With DFT-r2SCAN, we obtain for Zr2Ta3Si4 in P21/c a mass density of 9.37 g/cm3, a decomposition energy (negative if stable) of -68 meV per atom, a cohesive energy of 6.86 eV per atom and a N(EF) of 0.30 per eV per atom.
With r²SCAN+U+rVV10, we obtain for MnBe₂O₃ in No. 61 a mass density of 3.87 g/cm3.
With r²SCAN+rVV10, we obtain for Tl₂Cd₃Sb₃ in No. 12 a mass density of 7.91 g/cm3, a decomposition energy (negative if stable) of 0 meV per atom and a cohesive energy of 2.24 eV per atom.
With r²SCAN+rVV10, we obtain for Ba4Bi2O in I-42d a mass density of 5.96 g/cm3, a decomposition energy (negative if stable) of 270 meV per atom and a cohesive energy of 3.87 eV per atom.
With DFT-r2SCAN, we obtain for Ga₃Sc in No. 194 a mass density of 6.16 g/cm3, a decomposition energy (negative if stable) of 48 meV per atom, a cohesive energy of 3.60 eV per atom and a N(EF) of 0.31 per eV per atom.
With r²SCAN+rVV10, we obtain for PbZrF6 in Cmme a mass density of 6.19 g/cm3, a decomposition energy (negative if stable) of -8 meV per atom and a cohesive energy of 5.36 eV per atom. In the lab, it shows a density of 5.9 g/cm³.
Calculations on NaFeGe2O6 in C2/c with r²SCAN+U yield a mass density of 4.51 g/cm3 and a decomposition energy (negative if stable) of -25 meV per atom.
With DFT-r2SCAN, we obtain for AlNi₂ in No. 10 a mass density of 7.14 g/cm3, a decomposition energy (negative if stable) of 1 meV per atom, a cohesive energy of 4.81 eV per atom and a N(EF) of 0.27 per eV per atom.
Calculations on C₆N₄Cl₁₀ in No. 2 with r²SCAN+rVV10 yield a mass density of 1.92 g/cm3 and a cohesive energy of 3.85 eV per atom.
With r²SCAN+U, we obtain for MoAlO₄ in No. 12 a mass density of 4.47 g/cm3.
Calculations on Si4O7(OH)2 in P21 with r²SCAN+rVV10 yield a mass density of 2.28 g/cm3, a decomposition energy (negative if stable) of 32 meV per atom and a cohesive energy of 5.93 eV per atom.
With r²SCAN+U+rVV10, we obtain for SnMnBr₄ in No. 18 a mass density of 4.50 g/cm3 and a decomposition energy (negative if stable) of 60 meV per atom.
With r²SCAN+rVV10, we obtain for ZrBaSe₃ in No. 63 a mass density of 5.64 g/cm3, a decomposition energy (negative if stable) of 32 meV per atom and a cohesive energy of 5.18 eV per atom.
Calculations on LiMnO(PO4) in C2/c with DFT-r2SCAN yield a mass density of 3.62 g/cm3 and a cohesive energy of 5.07 eV per atom.
Calculations on LuNaO₂ in No. 15 with DFT-r2SCAN yield a mass density of 7.42 g/cm3 and a cohesive energy of 5.81 eV per atom.
With DFT-r2SCAN, we obtain for Ru₂NpSi in No. 225 a mass density of 12.11 g/cm3, a decomposition energy (negative if stable) of 210 meV per atom, a cohesive energy of 5.84 eV per atom and a N(EF) of 0.38 per eV per atom.